- D019 Fe3Ge (P63/mmc), Ni substituting for Fe, 16.7% Ni: DFT-r2SCAN density of electronic states g(E) within roughly 0.4 eV on either side of the Fermi level 0.542 states/eV per atom, spin polarisation in the vicinity of the Fermi level -21.89 %, net spin magnetisation per cell 13.08 Bohr magnetons, highest spin magnetic moment among all atomic sites 2.739 Bohr magnetons
- hexagonal CuSc₆TeSe (P6̄): DFT-r2SCAN density of electronic states g(E) within roughly 0.4 eV on either side of the Fermi level 1.007 states/eV per atom, G_VRH 48.22 GPa, modulus of elasticity (Hill average) 119.9 GPa, mixing energy relative to Sc₆CuTe₂ and Sc₆CuSe₂ in the P6̄2m structure 4.409 meV per atom, Poisson's ratio (Voigt–Reuss–Hill average) 0.243, polycrystalline P-wave velocity 5.462 km/s
- rhombohedral Au₃O₂ (R3̄m): AM05 density of electronic states g(E) within roughly 0.4 eV on either side of the Fermi level 0.440 states/eV per atom
- Hf6CN5 (Cmmm): TASK density of electronic states g(E) within roughly 0.4 eV on either side of the Fermi level 0.240 states/eV per atom
- orthorhombic Sc₄Sb₃Se (Pmm2), neutral V_Se, 32-atom cell: DFT-r2SCAN density of electronic states g(E) within roughly 0.4 eV on either side of the Fermi level 0.435 states/eV per atom
- Pt5InBi (P4/mmm), Sn substituting for Bi, 1 in 4: MS-B86bl density of electronic states g(E) within roughly 0.4 eV on either side of the Fermi level 0.393 states/eV per atom
- Sr2Mg2SiGe (P4mm), Pb substituting for Mg, 1 in 8: DFT-PBEsol density of electronic states g(E) within roughly 0.4 eV on either side of the Fermi level 0.318 states/eV per atom
- SrNbIr2Al (I-4m2): DFT-PBEsol density of electronic states g(E) within roughly 0.4 eV on either side of the Fermi level 0.801 states/eV per atom
- tetragonal Al₅WNbTi (P4/mmm), Ge_Al (next to 6 Al, 2 Nb, 2 Ti and 2 W), 1 in 20: DFT-r2SCAN density of electronic states g(E) within roughly 0.4 eV on either side of the Fermi level 0.531 states/eV per atom
- RuIr2NiAl4 (P4mm), neutral Ir vacancy (8-fold site), 32-atom cell: TM density of electronic states g(E) within roughly 0.4 eV on either side of the Fermi level 0.303 states/eV per atom
- tetragonal AlGa₆Mg (P4/mmm), Sn_Ga (next to 8 Ga and 4 Mg), 16.7% Sn: DFT (LDA) density of electronic states g(E) within roughly 0.4 eV on either side of the Fermi level 0.379 states/eV per atom
- MgCuSi (P31m): DFT (LDA) density of electronic states g(E) within roughly 0.4 eV on either side of the Fermi level 0.375 states/eV per atom